First-principles data

We ran PBEsol on trigonal Mn₂ScLaO₆ (P3̄m1, No. 164) (on the lattice of LuScMn2O6) and found that its average DOS within approximately ±0.2 eV of the Fermi level is 0.131 states/eV per atom, its electron spin polarization in an energy window around E_F is -25.47 % and its largest local spin magnetic moment μ_spin is 3.448 μB. When hexagonal Ge₃Si (P6̄m2, No. 187) (+1.5% uniaxial strain along [0001]) is calculated with PBEsol, the frequency of the lowest Γ-point optical mode (negative values denote imaginary frequencies) is 51.52 cm^-1. When orthorhombic ZrGe₂SiO₈ (Cmmm, No. 65) is calculated with PBEsol, the enthalpy of formation is -2.37 eV atom⁻¹. When orthorhombic RuOsB₄ (Pmm2, No. 25) is calculated with PBEsol, the unit-cell parameter a is 2.857 Å, the unit cell dimension b is 4.649 Å, the lattice constant c is 4.042 Å, the volumetric mass density is 10.35 g/cm3, the mean nearest-neighbor separation is 1.932 Å and the shortest Ru nearest-neighbour distance is 2.160 Å.